Simulation summary

| compound | system | functional | remark | result |
|---|---|---|---|---|
| Cu(cyclo[CH2CH2CHCHCH2CHCHCH]) adsorbed on Al/Cu-terminated η2-CuAl(001) (axes b < c < a) | - | optB88-vdW//rev-vdW-DF2 | the same calculation in rev-vdW-DF2 missed its lab check | formation energy relative to Cu(s), CH$_{4}$(g) and H$_{2}$(g) 7.73 eV |
| CH$_{2}$CH$_{2}$OH adsorbed on Ru(0001) with a precoverage of 2.0 CH$_{2}$CHCHCH$_{2}$ nm⁻² | simulation cell of 1.02 nm² in the surface plane | optB88-vdW//rev-vdW-DF2 | the same calculation in rev-vdW-DF2 missed its lab check on clean surfaces | energy of formation from CH$_{4}$(g), H$_{2}$O(g) and H$_{2}$(g) 1.42 eV; adsorption energy penalty vs. the clean surface (positive = weaker binding) 0.20 eV |
| CH$_{3}$C adsorbed on the Al/Ru-terminated RuAl(110) surface | - | rev-vdW-DF2 | this method missed its lab check | formation energy relative to CH$_{4}$(g) and H$_{2}$(g) 0.97 eV |
| interstitial H atom in the vicinity of the a-Al$_{2}$O$_{3}$/a-In$_{3}$GaZn$_{2}$O$_{8}$ interface | 6.8 Å from interface 2 in a-In$_{3}$GaZn$_{2}$O$_{8}$, bonded to 1 O for q = +1 and to 1 In + 1 Zn for q = -1, E$_{F}$ at the VBM of a-In$_{3}$GaZn$_{2}$O$_{8}$, relative to H$_{2}$ molecules | HSE | one site in one model; its depth differs with its charge; not checked against measurements | ΔH$_{f}$ (q = -1) 3.45 eV |
| near-interface Zn_Al in an a-Al$_{2}$O$_{3}$/a-InGa$_{3}$Zn$_{2}$O$_{8}$ stack | 2.0 Å into the amorphous Al2O3 from interface 2, at a site bonded to 4 O, Fermi level at the VBM of amorphous InGa3Zn2O8, against hcp Zn and fcc Al | HSE | one site in one model; a hybrid's energy for a metal is a doubtful reference; not checked against measurements | ΔH$_{f}$ (q = 0) 5.47 eV; ΔH$_{f}$ (q = -1) 7.02 eV |
| Zr(CH$_{2}$) adsorbate on D0₂₃-type ZrAl$_{3}$(110), Al termination | - | RPBE//rev-vdW-DF2 | the same calculation in rev-vdW-DF2 missed its lab check | formation energy relative to Zr(s), CH$_{4}$(g) and H$_{2}$(g) 1.11 eV |
| an N vacancy near the interface of Si3N4 on GaN(1-100) | 5.2 Å into the amorphous Si3N4 from interface 2, at a site bonded to 3 Si, Fermi level at the VBM of GaN, against N2 molecules | r²SCAN | one site in one model; its rebonding leaves an atom further out short of a bond; not checked against measurements | ΔH$_{f}$ (q = +3) -4.26 eV; ΔH$_{f}$ (q = +2) -2.06 eV |
| HfHCpN adsorbed on Hf/N-terminated HfN(100) | - | RPBE//rev-vdW-DF2 | the same calculation in rev-vdW-DF2 missed its lab check | formation energy (reference phases: Hf(s), CH$_{4}$(g), NH$_{3}$(g), H$_{2}$(g)) 4.45 eV |